With B3LYP-D4/C-PCM with 12 explicit outer waters, we obtain for [Pd(C3H2O4)(OH)(H2O)]− in water (square planar, singlet, ligand bound by 2 carboxyl O; ligand, in any protonation state: malonate) a mean palladium–carboxyl oxygen bond length of 2.024 Å, a mean palladium–oxygen distance for coordinated OH⁻ of 1.993 Å, a d_avg(Pd–OH₂) of 2.073 Å, a number of hydrogen bonds accepted from the solute by outer-shell water molecules of 3 and a total number of HBs accepted from the outer solvating waters of 7.
With r2SCAN+rVV10, we obtain for the ligand transfer F* + GaCl3 → Cl* + GaFCl2, which hands Cl to a top Si atom (originally bonded to 3 O and 1 F) on amorphous SiO2 with 4.1×10¹⁴ F atoms/cm² (simulation cell with a 1.45 nm² cross-section parallel to the surface) (remark: one patch of a glass that a learned potential made; the surface is metastable, as it has a lower form) a r(Cl–Si) for the newly formed bond, product of 2.01 Å.
Calculations on a complex of a Ga monovacancy and As-site Te in CuAu-I ordered As2GaIn (ordered alloy, ground-state structure in each charge state) with DD-r2SCAN (remark: not checked against measurements) yield an ε(2−/1−) − Ev of 0.36 eV, a shift per unit pressure of the (-1/-2) defect level measured from the valence band edge, ET − EV of -9 meV/GPa and a ∂(E_CBM − ε(-1/-2))/∂P of 109 meV/GPa.
Calculations on C on As's site next to Si on Ga's site in zinc-blende GaAs (space group F-43m) (charge 0, C3v symmetry, atom: the defect's C, with 1 Si and 3 Ga as neighbours) with r2SCAN meta-GGA yield a largest eigenvalue of the on-site force-constant matrix (all other atoms held fixed) of 15.5 eV/Å², an on-site force constant along the intermediate principal axis (all other atoms fixed) of 11.1 eV/Å² and a smallest eigenvalue of the on-site force-constant matrix with all other atoms held fixed of 11.1 eV/Å².
Calculations on initially bare Si0.5Ge0.5(100), with buckled dimers (p(2×2)), after adsorbing 8.2 Br per nm² (1.23 nm² cell) with r2SCAN+rVV10 (remark: a rebuilt layer, which a real surface needn't reach; one random arrangement of the alloy) yield a mean net atomic charge (Bader) before modification, surface Si that gains 1 added Br neighbors of 0.06 e and an avg. Bader partial charge, surface Si carrying 1 added Br, after modification of 0.65 e.
With HSE06 hybrid DFT, we obtain for Ga at the Al site near the Al0.25Ga0.75N(0001) interface with Al2O3 on top (amorphous Al2O3 on Al0.25Ga0.75N(0001) (Ga face), interface no. 1, 1.7 Å from the interface into the Al2O3, site with 5 O nearest neighbours) (remark: one site in one model; shallow levels aren't counted) a defect charge q stable over the whole Al0.25Ga0.75N bandgap of 0.00 e.
Calculations on a surface Mo atom (bonded to 10 Mo, and to Cl of the adsorbate; level with the adsorbate-free surface's top heavy atom; one of 9 alike) beside reacted GeCl4 (split into Ge (on Mo) and 4 × Cl (on Mo)) on bare Mo(110) (coverage 0.89 per nm²) with RPBE ΔSCF on r2SCAN+rVV10 geometries (remark: its lab check passed, but had no case like this; other products may be lower) yield a Mo 3d5/2 core-level binding energy relative to EF (calibrated against one experimental peak) of 227.69 eV and a XPS chemical shift of Mo 3d5/2 from the substrate component of -0.21 eV.
Calculations on CH3CH2C(a) → CH3CHC(a) + H(a) on the Ir(100) facet with optB88-vdW//rev-vdW-DF2 (remark: not checked against measurements) yield a reaction energy with each species adsorbed separately of 0.04 eV.
With HISS, we obtain for the oxygen vacancy with 2 added fluorine atoms near the interface of Al2O3 on Ga-terminated GaAs(001) (0.1 Å into the amorphous Al2O3 from interface 1, the upper cation-terminated (001) face of GaAs against Al2O3) (remark: one site in one model; includes a wider rearrangement of the stack; a lower structure may be missing; not checked against measurements) a ΔE(passivation) with F2 molecules as the source or sink of atoms, for εF at midgap in GaAs (negative values exothermic) of -7.48 eV and a passivation reaction energy (negative if exothermic) from 2 HF, releasing H2 (Fermi level at mid-gap of GaAs) of -1.40 eV.
With PBEsol ΔSCF on r2SCAN+rVV10 geometries, we obtain for an F atom (bonded to Ti of the surface; F-surface Ti 1.77 Å) of reacted XeF2 (split into Xe (with no bond to the surface) and 2 × F (on Ti)) on clean anatase TiO2(101) (surface coverage 0.86 nm⁻²) (remark: its lab check passed, but had no case like this; other products may be lower) a F 1s core-level binding energy (CLBE, from the surface's pre-adsorption vacuum level, aligned to one measured peak) of 689.31 eV.
Calculations on interstitial H in amorphous In-W-Zn oxide (In:W:Zn = 3:1:2) (155-atom sample no. 6) with HSE06 + transition-state theory with r2SCAN prefactors (remark: a learned potential made the glass; the activation energy is too high, to judge by measurements on In-Ga-Zn oxides) yield a log10(D [cm²/s]) (q = +1, T = 100 °C) of -17.0, a log10(D [cm²/s]) (q = +1, T = 200 °C) of -13.7, a log10(D [cm²/s]) (q = +1, T = 300 °C) of -11.5 and a log10(D [cm²/s]) (q = +1, T = 400 °C) of -10.1.
With r2SCAN meta-GGA, we obtain for Eu-doped tetragonal (P42/nmc) ZrO2 with Eu on 6.25% of cation sites and compensating vacancies on 1.56% of O sites (0 GPa, Zr30Eu2O63 quasirandom supercell, single configuration) (remark: the same calculation in r2SCAN+rVV10 missed its lab check) a mean strain-clamped static permittivity, electronic plus ionic of 48.1, a lowest eigenvalue of the clamped static dielectric tensor of 21.1, an intermediate principal value of the clamped static dielectric tensor of 60.3 and a highest principal component of the static clamped-strain permittivity of 62.9.
With HSE06-D3(BJ)//r2SCAN+rVV10, we obtain for the reaction H* + H* → H2(g) (recombinative desorption) at two bonded surface atoms (In-H and As-H) on otherwise unpassivated InAs(110) surface (cell cross-section 1.57 nm² parallel to the surface) (remark: r2SCAN+rVV10 missed its lab check on barriers) a reaction barrier of 1.43 eV and a reverse reaction barrier relative to the adsorbed product state of 1.55 eV.
Calculations on a short-circuited TiN(111)/HfO2(001)/TiN(111) capacitor with a polar Pca2_1 film and Ti-terminated electrodes (8 cation planes thick, rock-salt TiN strained to fit the film, abrupt single-domain model, polarization counted from cubic fluorite, with 1/2 O removed and 1/2 N added for each outermost cation at its top interface, polarized toward the top interface, planes counted from the interface that the polarization points away from) with r2SCAN+rVV10 (remark: not checked against measurements) yield a layer-projected DOS at the Fermi energy, cation layer 7 of 0.10 per eV per cation and a layer-projected DOS at the Fermi energy, cation layer 8 of 0.40 per eV per cation.
With ωB97M-V/SMD//B3LYP-D4 with no outer waters, we obtain for the complexation of aqueous Hf(OH)4(H2O)2 by C7H5NO4 to form Hf(C7H3NO4)(OH)2(H2O)2 plus 2 H2O (ligand, in any protonation state: dipicolinate) (remark: not checked against measurements, and ωB97M-V/SMD's mean absolute error on binding constants is 9.3 log units) a common logarithm of the reaction equilibrium constant at 25 °C of 19.2 and a ΔrG⦵(25 °C) of -109.7 kJ/mol.
With ωB97M-V//ωB97X-D3(BJ), we obtain for gaseous Ni((CH3)3CNH)Cp (remark: the singlet is spin-contaminated, so the true gap may be twice this) a S–T gap (E_singlet − E_triplet) of 39.6 kJ/mol.
Calculations on Cd-site Sb in cubic CdTe (net magnetization 0 μB (q = +1), 1 μB (q = 0)) with HSE06 hybrid DFT (remark: other motions may carry the capture; one vibration describes it poorly; from an extrapolated curve; such barriers missed their lab check, and real ones can be far lower) yield a non-radiative hole-capture barrier by Marcus theory, starting from charge state 0 of 0.14 eV.
With r2SCAN meta-GGA, we obtain for diffusion of interstitial Ag in IrSi (space group #62) (c > a > b) a net atomic charge of Ag from Bader analysis, lowest-energy state of 0.05 e, a magnetic moment of Ag in the lowest-energy state of 0 Bohr magnetons, a relaxation volume Ω_rel of the lowest-energy state of 23.0 Å3, a shortest Ag-Si distance in the lowest-energy state of 2.53 Å and a shortest Ag-Ir distance in the lowest-energy state of 2.76 Å.
With PBE0-D3(BJ)//ωB97X-D3(BJ), we obtain for the process MoF5(NiPr2)(g) + e⁻ → MoF4(NiPr2)(g) + F⁺(g) + 2e⁻ (remark: not checked against measurements) a thermodynamic threshold (T = 0 K) of 20.65 eV.
With HISS, we obtain for an N vacancy with 2 H atoms added near the interface between Si2N2O and Si(001) (located in Si, interface 1 at a distance of 0.2 Å) (remark: one site in one model; the passivant doesn't stay bonded at the defect; the same calculation in HSE06 missed its lab check) a (+1/0) charge transition level above the Si VBM of 0.90 eV.
Calculations on the reaction Rh(Cp)* → Rh(cyclo[CCHCHCHCH])* + H* on Rh(111) with harmonic transition-state theory on r2SCAN+rVV10//rev-vdW-DF2 (remark: the same calculation in rev-vdW-DF2 missed its lab check on barriers; an adsorbate's ring lies on the surface, and has nearly left its metal; the slab's lower magnetic state isn't used) yield a log10 of the reverse rate constant in s⁻¹ at 300 °C, per site at unit coverages of 2.1.
Calculations on an extra Mo atom in amorphous Hf2Si2O5N2 (Fermi level at mid-gap) with DD-PBE0 on r2SCAN geometries (remark: not checked against measurements; a learned potential made the glass) yield a minimum-energy charge state q of 2 e.
Calculations on an added Ti atom in SiTi (space group #62) (on a Si site, having kicked out the Si atom) with RPBE + defect scattering theory (remark: not checked against measurements; only the initial slope, as a whole at.% may add far less; less reliable, as a host atom has left its site; it's magnetic in only some functionals) yield a Tr(Δρ0)/(3c) (c → 0) of 118 μΩ cm per at.%.
Calculations on W at an interstitial site in sapphire (Al2O3) (net magnetization 1 μB (q = -1), 0 μB (q = -2)) with r2SCAN + one-dimensional multiphonon theory with HSE06 coupling (remark: one charge is never the lowest (negative U); such values missed their lab check badly, and real capture can be far faster) yield a direct non-radiative multiphonon capture cross-section for electrons at room temperature, defect initially in charge state -1 of 8.4e-18 cm².